{"compound": "magnesia (MgO)", "system": "(Ga_{Mg}–N_{O}) defect complex, charge -1, spin 1/2, about C4v symmetry, nucleus: N with 1 Ga at 1.90 Å and 5 Mg at 2.08 to 2.10 Å, part of the defect, 1.9 Å from the atom with the most spin", "method": "r2SCAN on HSE06 geometries", "remark": "this charge is never the stable one; in a test radical the isotropic part was over 25% off the all-electron value", "isotropic part of the nitrogen-14 hyperfine tensor [MHz]": 27.6, "dipolar hyperfine coupling T of ¹⁴N (A∥ = A_iso + 2T) [MHz]": 3.57}
{"compound": "HfZrO4", "space_group": "Pc", "system": "Ga on Hf's site next to N on O's site, polar orthorhombic phase, Hf and Zr in alternate (001) planes, charge +3, spin 1/2, on the O site with 1 Hf and 2 Zr at a mean 2.11 Å, about C1 symmetry, nucleus: O with 1 N at 1.30 Å, 1 Zr at 2.20 Å and 1 Hf at 2.42 Å, 1.3 Å from the atom with the most spin", "method": "DD-PBE0 on HSE06 geometries", "¹⁷O isotropic hyperfine coupling constant [MHz]": -26.3, "¹⁷O dipolar hyperfine coupling T (A∥ = a_iso + 2T) [MHz]": -46.6, "¹⁷O nuclear quadrupole coupling e²Qq/h [MHz]": -11.3, "Voronoi atomic spin population ρ [electrons]": 0.259}
{"compound": "aluminum nitride (AlN)", "system": "vanadium substitutional on aluminum, spin magnetic moments of 2 and 3 μB in charge states 0 and -1, respectively", "method": "r2SCAN", "ΔQ (0/-1) [amu^½ Å]": 0.86, "maximum ionic displacement between the 0 and -1 charge states [Å]": 0.10}
{"compound": "w-Al₀.₆₇Sc₀.₃₃N(0001) capacitor (Mo(110) electrodes, shorted, V = 0)", "system": "8 cation planes thick, ordered alloy with zigzag chains of the rarer cation, bcc Mo strained to fit the film, single domain, with Y in place of all the outermost cations at its top interface, polarized toward the top interface, planes counted from the interface that the polarization points away from", "method": "r2SCAN+rVV10", "remark": "not checked against measurements; an interface reacted", "local cation–anion polar displacement normal to the interface at cation plane 1 [Å]": 0.55, "local cation–anion polar displacement normal to the interface at cation plane 2 [Å]": 0.52, "local cation–anion polar displacement normal to the interface at cation plane 3 [Å]": 0.53, "local cation–anion polar displacement normal to the interface at cation plane 4 [Å]": 0.53, "local cation–anion polar displacement normal to the interface at cation plane 5 [Å]": 0.53, "local cation–anion polar displacement normal to the interface at cation plane 6 [Å]": 0.52}
{"compound": "near-interface Si vacancy at nitrided SiO₂ on the polar faces of 4H-SiC", "system": "0.6 Å into the 4H-SiC from interface 1, the Si face, (0001), of 4H-SiC against nitrided SiO2, at a site bonded to 3 C + 1 N", "method": "HSE06", "remark": "one site in one model; a metastable level; a broken-symmetry spin state; this method missed its lab check", "E_vert(-1 → -2) − E_V in 4H-SiC [eV]": 2.42, "E_rel (q: -1 → -2, after the vertical transition) [eV]": 0.38, "E_vert(-2 → -1) − E_V in 4H-SiC [eV]": 1.67, "E_rel (q: -2 → -1, after the vertical transition) [eV]": 0.37, "ΔQ (-1/-2) [amu^½ Å]": 1.4}
{"compound": "niobium disilicide (NbSi₂)", "space_group": "P6₂22", "system": "vacancy-mediated migration of cadmium, occupying the Si lattice site, associated with a missing Si atom", "method": "RPBE on r2SCAN geometries", "remark": "not checked against measurements; activation energies built on it missed their lab check", "E_m along [001] [eV]": 0.91, "upper bound on the 3D migration barrier [eV]": 1.00, "maximum saddle-point energy of the dopant-moving jumps, with the lowest dopant–vacancy pair as zero [eV]": 0.46}
{"compound": "beta-Ga2O3", "space_group": "C2/m", "system": "Li on Ga's site next to Ti on Ga's site, charge +2, spin 3/2, on the Ga site with 4 O at a mean 1.84 Å and the Ga site with 6 O at a mean 2.00 Å, about Cs symmetry, nucleus: Ga with 4 O at 1.82 to 1.89 Å, 3.54 Å from the atom with the most spin, mean of 2 alike", "method": "DD-PBE0 on HSE06 geometries", "remark": "the ground state is unsure", "⁶⁹Ga quadrupole coupling constant [MHz]": 24.6, "Voronoi atomic spin population ρ [electrons]": -0.006}
{"compound": "bare Cu(100)", "system": "ordered monolayer of the alcohol C12H26O (R-OH → RO* + ½ H2, R = dodecyl), 4.51 molecules per nm², 2 per cell", "method": "rev-vdW-DF2", "remark": "this kind of calculation missed its lab check; such changes were mostly too negative", "change in work function after coating (Δφ) [eV]": -1.15}
{"compound": "the aqueous equilibrium [Pd(CH3N5)(OH)(H2O)2]⁺ ⇌ [Pd(CH2N5)(OH)(H2O)2] + H⁺", "system": "ligand, in any protonation state: 5-aminotetrazolate", "method": "ωB97M-V/C-PCM//B3LYP-D4 with no outer waters and a literature proton hydration energy", "remark": "the same calculation in ωB97M-V/SMD missed its lab check", "−log K_a at 25 °C": 1.2}
{"compound": "polar orthorhombic (Pca21) HfO2 with Sc on 6.25% of the cation sites and P on 6.25% of the cation sites", "system": "stress-free, one quasi-random Hf28Sc2P2O64 cell, single domain, axis 1 the long one and 3 along the polarization as counted from fluorite", "method": "HSE06", "remark": "not checked against measurements", "second-order elastic constant C11 [GPa]": 230, "second-order elastic constant C22 [GPa]": 350, "second-order elastic constant C33 [GPa]": 346, "second-order elastic constant C23 [GPa]": 123, "second-order elastic constant C13 [GPa]": 58, "second-order elastic constant C12 [GPa]": 96}
{"compound": "amorphous oxide of Ga and Zn in the atomic ratio 1:2", "system": "Zn atom (bonded to 4 O; 3.32 Å from the defect) at an O vacancy (charge +2; the missing O was bonded to 4 Zn; nearest metals Zn at 1.9 Å, Zn at 2.1 Å, Zn at 2.4 Å, Zn at 3.0 Å and Zn at 3.3 Å)", "method": "HSE06 on r2SCAN geometries", "remark": "such values missed their lab check; a learned potential made the glass", "QCC C_Q for Zn-67 [MHz]": -19.2}
{"compound": "the reaction SiH4* → SiH3* + H* on Ru(10-15) precovered with 5.9 Si per nm²", "system": "1.35 nm² cell", "method": "r2SCAN+rVV10//rev-vdW-DF2", "remark": "not checked against measurements; it may split as it lands", "reaction energy relative to isolated adsorbed species, without coadsorbate interactions [eV]": -1.25}
{"compound": "neutral Si–N hydrolysis of Si(NH₂)₂(OH)-NHSiH₃ (Si3N4 cluster model) in water", "system": "6 additional explicit water molecules, pure water, associative mechanism", "method": "r2SCAN-D4/SMD//B3LYP-D4", "remark": "this method missed its lab check", "Gibbs free energy of association of the separated reactants into the reactant complex at 25 °C [kJ/mol]": 2.0, "free energy of intermediate 1 (adduct) at 25 °C with respect to the separated reactants [kJ/mol]": 30.6, "G(INT2, adduct) − G(separated reactants) at 25 °C [kJ/mol]": 27.2, "Gibbs free energy of the third intermediate (adduct) relative to the separated reactants at 25 °C [kJ/mol]": -19.5, "fourth transition-state free energy with respect to infinitely separated reactants (hydrogen transfer, 25 °C) [kJ/mol]": 6.8, "free energy ΔG of the fourth reaction intermediate referenced to infinitely separated reactants (adduct, 25 °C) [kJ/mol]": 5.9}
{"compound": "interstitial H near the interface of Al2O3 on cation-terminated In0.5Ga0.5As(001)", "system": "7.3 Å into the In0.5Ga0.5As from interface 1, the upper cation-terminated (001) face of In0.5Ga0.5As against Al2O3, bonded to 1 As at charge +1, bonded to 1 Ga at charge -1", "method": "TASK", "remark": "one site in one model; shallow levels aren't counted", "equilibrium charge state with E_F = E_VBM of In₀.₅Ga₀.₅As [e]": 1, "stable charge state at the CBM of In₀.₅Ga₀.₅As [e]": -1}
{"compound": "the reaction Zr(N(CH3)2)(Cp)* → Zr(Cp)* + N(CH3)2* on Al-terminated D023-ZrAl3(110)", "method": "rev-vdW-DF2", "remark": "the barrier may be too low, as DFT didn't follow the whole path", "transition-state Zr–N bond length for the bond being broken [Å]": 3.70, "ν_imag of the transition state (magnitude, slab frozen) [1/cm]": 18, "transition-state net Bader charge of the adsorbate [e]": -0.07, "zero-point vibrational energy correction to the forward reaction barrier [eV]": -0.04}
{"compound": "homogeneous gas-phase protolytic reaction between SiHCl₂NH₂ and NH₃ producing SiHCl(NH₂)₂ and HCl", "method": "transition-state theory with Eckart tunneling on ωB97M-V//ωB97X-D3(BJ)", "remark": "this method missed its lab check on rates", "log10 k at 100 °C (high-pressure limit, k in cm³ molecule⁻¹ s⁻¹)": -17.4, "log10 k at 200 °C (high-pressure limit, k in cm³ molecule⁻¹ s⁻¹)": -16.7, "log10 k at 300 °C (high-pressure limit, k in cm³ molecule⁻¹ s⁻¹)": -16.2, "log10 k at 400 °C (high-pressure limit, k in cm³ molecule⁻¹ s⁻¹)": -15.9}